Calculated properties

Calculations on a neutral Nb vacancy (site 1 of 2) in Ti2TaNbC2 (space group P3m1) (48-atom cell) with r²SCAN+SOC yield a density of states within about 0.4 eV of the Fermi level of 0.681 states/eV per atom. With rVV10, we obtain for monoclinic Bi2Sb2S3Te3 (space group P2/m) a volume of 30.9 Å³ per atom. With r2SCAN meta-GGA, we obtain for Cd substituting for Zn in AgZnGa (space group I4mm) (1 in 9) a lattice constant a of 3.515 Å, a lattice constant c of 8.086 Å, a mean distance from the doped site to its 10 nearest neighbours of 2.855 Å and a change in volume per atom of 1.776 %. With TM, we obtain for a neutral In-site vacancy (V_In) (site 1 of 2) in rhombohedral In3Al2N5 (space group R-3m) (supercell size: 40 atoms, reference: pure elements) (remark: doubtful: it includes the strain energy of another functional's geometry) a formation energy of 4.22 eV. With HSE12, we obtain for the (100) surface of monoclinic RbCrI3 (space group C2/m) (t_film = 13.6 Å) a largest spin moment on one atom of 3.839 μB. Calculations on the (100) surface of orthorhombic HfSbTe (space group Immm) (t_film = 9.6 Å) with TM yield a work function of 4.24 eV. Calculations on a substitutional Ga impurity at the B site (Ga_B) in cubic AlB3N4 (space group P-43m) (1 in every 12 substituted) with MACE-MPA-0 (machine-learned potential) yield a substitution energy of 1.98 eV. Calculations on a neutral Al-site vacancy (V_Al) (site 2 of 5) in monoclinic GaAl5P3As3 (space group Pm) (simulation box of 24 atoms) with r2SCAN meta-GGA yield a mean outward shift of the defect site's first shell of neighbours of -0.023 Å and a largest shift of a host atom of 0.067 Å. With N12-SX, we obtain for Cu2CdSiSSe3 (space group Cm) a calculated band gap of 1.73 eV. Calculations on the (110) surface of cubic V2MoCr (space group Fm-3m) (t_film = 8.4 Å) with MACE-MPA-0 (machine-learned potential) yield a surface energy of 2.57 J/m². Calculations on neutral antisite Pt on the Pd sublattice (Pt_Pd) in cubic MgTiPtPd (space group F-43m) (supercell size: 32 atoms, reference: pure elements) with r²SCAN+rVV10+SOC (remark: doubtful: it includes the strain energy of another functional's geometry) yield a formation energy of -0.45 eV. With BEEF-vdW, we obtain for the (010) surface of monoclinic CuBSSe (space group Cc) (t_film = 7.2 Å) (remark: doubtful: it includes the strain energy of another functional's geometry) a surface energy of 0.26 J/m². With r²SCAN+D3(BJ)-ATM, we obtain for a 2D slab of triclinic PdSe6I2 (space group P-1) (3-layer-thick film) an electron affinity of 4.77 eV. With r2SCAN meta-GGA, we obtain for Ti3Fe2Zn (space group P4/mmm) a calculated band gap of 0.00 eV. Calculations on a neutral Nb interstitial in NbWIrO9 (space group P3) (36-atom cell, from the pure elements) with r²SCAN+SOC (remark: doubtful: it includes the strain energy of another functional's geometry) yield a formation energy of -9.40 eV. With DFT (PBEsol), we obtain for the (311) surface of L12 TaCo3 (t_film = 6.5 Å) a magnetic moment of 0.63 μB per atom. With PET-OMAD-S (machine-learned potential), we obtain for tetragonal Zr5Ru (space group P4/mmm) a shear modulus (Hill average) of 35.88 GPa, a Young's modulus (Hill average) of 96.05 GPa, an elastic constant C11 of 169.7 GPa, an elastic constant C12 of 76.16 GPa, an elastic constant C13 of 78.12 GPa and an elastic constant C33 of 109.7 GPa. With HSE06 hybrid DFT, we obtain for the (010) surface of monoclinic BaZnIn (space group C2/m) (t_film = 10.0 Å) a calculated band gap of 0.00 eV. With MS-PBEl, we obtain for BaPbHgO2Br2 (space group Cm) (remark: doubtful: it includes the strain energy of another functional's geometry) a formation energy of -1.42 eV per atom. Calculations on a substitutional O impurity at the F site (O_F) (site 1 of 3) in monoclinic SrMnF5 (space group C2/c) (1 in every 20 substituted) with r2SCAN meta-GGA (remark: not the ground state) yield a net spin moment of the cell of 15 μB and a largest spin moment on one atom of 3.403 μB. With r2SCAN meta-GGA, we obtain for the (010) surface of orthorhombic Pb2CdSeTe2 (space group Imm2) (t_film = 9.3 Å) an electron affinity of 3.89 eV. With DFT (PBEsol), we obtain for the (100) surface of tetragonal MgAg2SiS4 (space group I-42m) (t_film = 13.7 Å) a surface energy of 0.77 J/m². With r2SCAN meta-GGA, we obtain for neutral antisite N on the C sublattice (N_C) (site 1 of 2) in triclinic Ti2CN (space group P-1) (simulation box of 24 atoms) a density of states within about 0.4 eV of the Fermi level of 0.330 states/eV per atom. With HSE06 hybrid DFT, we obtain for a substitutional Sn impurity at the Fe site (Sn_Fe) (next to 8 Fe) in cubic Fe11Si5 (space group Pm-3m) (4.55% Sn doping) (remark: doubtful: the cell isn't fully relaxed) a density of states within about 0.4 eV of the Fermi level of 0.336 states/eV per atom, a spin polarisation near the Fermi level of -32.97 %, a net spin moment of the cell of 53.55 μB and a largest spin moment on one atom of 3.111 μB. With vdW-DF-cx, we obtain for Cd substituting for Si in α-quartz SiO2 (space group P3221) (1 in 18) (remark: doubtful: it includes the strain energy of another functional's geometry) a substitution energy of 10.85 eV. With r2SCAN meta-GGA, we obtain for a substitutional S impurity at the Br site (S_Br) in tetragonal Cs2PoCl2Br4 (space group I4/mmm) (1 in every 16 substituted) a net spin moment of the cell of 1 μB and a largest spin moment on one atom of 0.701 μB. Calculations on Cu2BiO3 (space group P21/c) with DFT (PBEsol) yield a mean distance from Cu to its 2 nearest neighbours of 1.869 Å. With r²SCAN+SOC, we obtain for orthorhombic Pb7S5SeTe (space group Imm2) a calculated gap between filled and empty levels of 0.051 eV. With WC, we obtain for the (010) surface of monoclinic BiAs3Se6 (space group P21/m) (t_film = 3.8 Å) (remark: doubtful: it includes the strain energy of another functional's geometry) a surface energy of 0.32 J/m². With DFT-LDA, we obtain for a substitutional P impurity at the O site (P_O) in delafossite silver aluminate (space group R-3m) (1 in every 26 substituted) (remark: doubtful: it includes the strain energy of another functional's geometry) a substitution energy of 7.37 eV. Calculations on a neutral Pt vacancy (site 4 of 5) in TiPt12Sn3 (space group P4/mmm) (32-atom cell, from the pure elements) with DFT (PBEsol) yield a formation energy of 1.43 eV. With DFT (PBEsol), we obtain for the (110) surface of beta-Co2As2O7 (space group C2/m) (5.0 Å film) a largest spin moment on one atom of 2.430 μB.